| compound | space group | system | functional | ZT_max (p-type, T = 600 K, κ<sub>ph</sub> scaled from 300 K) |
|---|---|---|---|---|
| AgCu<sub>2</sub>PSe<sub>4</sub> | No. 121 | temperature: 300 | derived from AMSET without the carriers' screening of phonons (r2SCAN's bands fitted to HSE06's, with spin-orbit coupling), and from the phonons' Boltzmann equation (r2SCAN) | 1.76 |
| stibnite Sb2S3 | Pnma | - | derived from AMSET without the carriers' screening of phonons (r2SCAN's bands fitted to HSE06's, with spin-orbit coupling), and from the phonons' Boltzmann equation (r2SCAN+rVV10) | 0.26 |
| Hg<sub>2</sub>AsP<sub>3</sub> | No. 7 | temperature: 300 | derived from AMSET without the carriers' screening of phonons (r2SCAN's bands fitted to HSE06's, with spin-orbit coupling), and from the phonons' Boltzmann equation (r2SCAN+rVV10) | 1.68 |
| Y3NTe3 | P21/c | - | derived from AMSET without the carriers' screening of phonons (r2SCAN's bands fitted to HSE06's, with spin-orbit coupling), and from the phonons' Boltzmann equation (r2SCAN+rVV10) | 0.2 |
| Na<sub>2</sub>CuSb | No. 63 | temperature: 300 | derived from AMSET without the carriers' screening of phonons (r2SCAN's bands fitted to HSE06's, with spin-orbit coupling), and from the phonons' Boltzmann equation (r2SCAN+rVV10) | 0.44 |
| delafossite copper indium oxide | - | - | derived from AMSET without the carriers' screening of phonons (r2SCAN's bands fitted to HSE06's, with spin-orbit coupling), and from the phonons' Boltzmann equation (r2SCAN) | 0.050 |
| IrSbAs | No. 14 | temperature: 300 | derived from AMSET without the carriers' screening of phonons (r2SCAN's bands fitted to HSE06's, with spin-orbit coupling), and from the phonons' Boltzmann equation (r2SCAN+rVV10) | 0.26 |
| HgCdTe<sub>2</sub> | No. 122 | temperature: 300 | derived from AMSET without the carriers' screening of phonons (r2SCAN's bands fitted to HSE06's, with spin-orbit coupling), and from the phonons' Boltzmann equation (r2SCAN) | 1.02 |
| MgCd<sub>2</sub>ZnSb<sub>4</sub> | No. 7 | temperature: 300 | derived from AMSET without the carriers' screening of phonons (r2SCAN's bands fitted to HSE06's, with spin-orbit coupling), and from the phonons' Boltzmann equation (r2SCAN) | 0.93 |
| GaAlTe<sub>2</sub> | No. 160 | temperature: 300 | derived from AMSET without the carriers' screening of phonons (r2SCAN's bands fitted to HSE06's, with spin-orbit coupling), and from the phonons' Boltzmann equation (r2SCAN+rVV10) | 0.080 |
| Hg<sub>2</sub>GeTe<sub>4</sub> | No. 82 | temperature: 300 | derived from AMSET without the carriers' screening of phonons (r2SCAN's bands fitted to HSE06's, with spin-orbit coupling), and from the phonons' Boltzmann equation (r2SCAN+rVV10) | 0.78 |
| hexaindium heptasulfide | No. 11 | - | derived from AMSET without the carriers' screening of phonons (r2SCAN's bands fitted to HSE06's, with spin-orbit coupling), and from the phonons' Boltzmann equation (r2SCAN) | 0.21 |
| Ag<sub>2</sub>HgSiTe<sub>4</sub> | No. 31 | - | derived from AMSET without the carriers' screening of phonons (r2SCAN's bands fitted to HSE06's, with spin-orbit coupling), and from the phonons' Boltzmann equation (r2SCAN) | 0.71 |
| CuAuGaAlTe<sub>4</sub> | No. 82 | temperature: 600, bands: hse06, carriers: holes, doping: 19 | derived from AMSET without the carriers' screening of phonons (r2SCAN's bands fitted to HSE06's, with spin-orbit coupling), and from the phonons' Boltzmann equation (r2SCAN+rVV10) | 1.03 |
| FeSi-type ruthenium monosilicide | No. 198 | - | derived from AMSET without the carriers' screening of phonons (r2SCAN's bands fitted to HSE06's, with spin-orbit coupling), and from the phonons' Boltzmann equation (r2SCAN) | 0.61 |
| RaTe<sub>3</sub> | No. 113 | temperature: 300 | derived from AMSET without the carriers' screening of phonons (r2SCAN's bands fitted to HSE06's, with spin-orbit coupling), and from the phonons' Boltzmann equation (r2SCAN+rVV10) | 0.89 |
| CuTaWSe<sub>4</sub> | No. 31 | temperature: 300 | derived from AMSET without the carriers' screening of phonons (r2SCAN's bands fitted to HSE06's, with spin-orbit coupling), and from the phonons' Boltzmann equation (r2SCAN) | 0.36 |
| Cu3Au3Ta2Te8 | R3m | temperature: 300 | derived from AMSET without the carriers' screening of phonons (r2SCAN's bands fitted to HSE06's, with spin-orbit coupling), and from the phonons' Boltzmann equation (r2SCAN) | 1.22 |
| ThSnNSeI | Pmmn | temperature: 300 | derived from AMSET without the carriers' screening of phonons (r2SCAN's bands fitted to HSE06's, with spin-orbit coupling), and from the phonons' Boltzmann equation (r2SCAN+rVV10) | 0.32 |
| ScSbTe3 | C2/c | temperature: 300 | derived from AMSET without the carriers' screening of phonons (r2SCAN's bands fitted to HSE06's, with spin-orbit coupling), and from the phonons' Boltzmann equation (r2SCAN+rVV10) | 0.62 |
| Ag2SiTe3 | Cmc21 | temperature: 300 | derived from AMSET without the carriers' screening of phonons (r2SCAN's bands fitted to HSE06's, with spin-orbit coupling), and from the phonons' Boltzmann equation (r2SCAN+rVV10) | 1.40 |
| BiSbTe3 | P21/m | temperature: 300 | derived from AMSET without the carriers' screening of phonons (r2SCAN's bands fitted to HSE06's, with spin-orbit coupling), and from the phonons' Boltzmann equation (r2SCAN+rVV10) | 1.01 |
| Ba<sub>3</sub>CaCe<sub>3</sub>ThAs<sub>8</sub> | No. 166 | temperature: 600, bands: hse06, carriers: holes, doping: 19 | derived from AMSET without the carriers' screening of phonons (r2SCAN's bands fitted to HSE06's, with spin-orbit coupling), and from the phonons' Boltzmann equation (r2SCAN+rVV10) | 0.44 |
| Cd<sub>2</sub>NiO<sub>4</sub> | No. 91 | temperature: 300 | derived from AMSET without the carriers' screening of phonons (r2SCAN's bands fitted to HSE06's, with spin-orbit coupling), and from the phonons' Boltzmann equation (r2SCAN+U) | 0.21 |